Simulation summary

r²SCAN gives VKTe2 (space group Cmcm, orthorhombic) a bulk modulus B0 of 36 GPa. r2SCAN+U predicts that Rh2AlFeO6 (space group Pmma, orthorhombic) has a bulk modulus B0 of 232 GPa.